First-principles data

1. Ru7Co [P-6m2], (11-20) surface, 5.4 Å film: GGA-PBEsol surface energy σ 3.67 J m⁻²